- YCu9In2 in R-3m: r2SCAN meta-GGA hyperbolic bandwidth 0.00 eV, mean ε2 over 800–2500 nm (interband only, no Drude term) 58
- CaSc2Cu9 in R-3m, No. 166: r2SCAN meta-GGA hyperbolic bandwidth 0.00 eV, mean ε2 over 800–2500 nm (interband only, no Drude term) 48
- La4PtZn3 in P4/mmm, No. 123: r2SCAN meta-GGA hyperbolic bandwidth 0.00 eV, mean ε2 over 800–2500 nm (interband only, no Drude term) 37
- Y2Ga6Al in P-3m1: r2SCAN meta-GGA hyperbolic bandwidth 0.00 eV, mean ε2 over 800–2500 nm (interband only, no Drude term) 58
- Y2Ni3PtIn2 in P3m1, No. 156: r2SCAN meta-GGA hyperbolic bandwidth 0.00 eV, mean ε2 over 800–2500 nm (interband only, no Drude term) 33
- CaMg3Pt in P21/m, No. 11: r2SCAN meta-GGA hyperbolic bandwidth 0.00 eV, mean ε2 over 800–2500 nm (interband only, no Drude term) 44
- Ga7Al3 in C2/m, No. 12: r2SCAN meta-GGA hyperbolic bandwidth 0.00 eV, mean ε2 over 800–2500 nm (interband only, no Drude term) 84
- Cu3ZnSi in R-3m, No. 166: r2SCAN meta-GGA hyperbolic bandwidth 0.00 eV, mean ε2 over 800–2500 nm (interband only, no Drude term) 56